Calculated properties

- Nb2SnSSe5 in P3m1: LDA formation energy -0.71 eV per atom
- Lu2Ir3Ga in R-3m: PET-OMat-S (machine-learned potential) elastic constant C44 46.64 GPa, Poisson's ratio (Hill average) 0.316, longitudinal speed of sound in a polycrystal 4.129 km/s, transverse speed of sound in a polycrystal 2.140 km/s, elastic Debye temperature 274.2 K
- HgZn3SeTe3 in Pmm2: HISS+SOC lowest optical phonon at the zone centre (negative if imaginary) 34.73 cm⁻¹
- Mo2RuAg in P4mm: r2SCAN calculated band gap 0.00 eV
- FrK2F3 in P-3m1, [0001] axis strained uniaxially by -1.2%: r2SCAN static dielectric constant 7.1
- MAX-phase niobium gallium carbide, under biaxial strain of +0.75% in the (0001) plane: HSE06 calculated band gap 0.00 eV
- Mn2YBiO6 in R3: HISS (remark: doubtful) hole mass (harmonic mean over directions) 0.845 m_e
- Na2AgTlBr3Cl3 in P1: r2SCAN density 4.265 g/cm³, mean distance to the nearest neighbour 2.695 Å, lattice constant a 6.989 Å, lattice constant b 7.101 Å, lattice constant c 7.465 Å, mean distance from Cl to its 4 nearest neighbours 2.801 Å
- BaSbSi in P-6m2, using the BaGeSi cell parameters: HSE06 (remark: doubtful) mean Fermi velocity 7.266 10⁵ m/s
- ordered Hf0.75Ti0.25N in Pmmm: PBEsol formation energy -1.87 eV per atom
- HgGeS in P3m1: rVV10 calculated smallest direct gap 1.246 eV
- Mg7S2Se2Te3 in C2/m: r2SCAN hole mass (harmonic mean over directions) 0.422 m_e
- LaZrCu2Sb2 in P-3m1: r2SCAN density 7.610 g/cm³, mean distance to the nearest neighbour 2.704 Å, lattice constant a 4.275 Å, lattice constant c 8.281 Å, mean distance from the Cu site to its 7 nearest neighbours 2.817 Å
- Nb2Mo2Se5Te3 in P3m1: rVV10 volume 24.1 Å³ per atom
- Y2C electride in R-3m: MS2 density of states within about 0.2 eV of the Fermi level 0.781 states/eV per atom, mean Fermi velocity 2.015 10⁵ m/s
- NiAs-type titanium monoselenide, biaxially strained by +2% in the (11-20) plane, cell otherwise fixed: HISS density of states within about 0.2 eV of the Fermi level 0.285 states/eV per atom, mean in-plane stress, positive in tension 5.402 GPa